transition-state theory on r²SCAN+rVV10 predicts that RuO4 adsorbed on a full inhibitor layer of butyl(dimethylamino)dimethylsilane (bound by SiMe2(nBu)(NMe2) + H* → SiC6H15* + C2H7N; 2.1 per nm²), less one molecule per cell, on amorphous SiO2 with 4.1 OH/nm² (1.45 nm² cell, gas at 10 Pa) (remark: not checked against measurements; one patch of a glass that a learned potential made; the slab has a lower form; with estimated vibrations) has a log10(θ) at adsorption-desorption equilibrium for the intact molecule, 250 °C, reactions ignored of -6.9. transition-state theory on optB88-vdW//r²SCAN+rVV10 predicts that dichlorobis(cyclopentadienyl)hafnium adsorbed on a full inhibitor layer of acetic acid (bound by AcOH → C2H3O2* + ½ H2; 7.6 per nm²) on clean ruthenium (0001) surface (1.57 nm² cell, gas at 10 Pa) (remark: not checked against measurements; with estimated vibrations) has a log10(θ) at adsorption-desorption equilibrium for the intact molecule, 250 °C, reactions ignored of -8.9.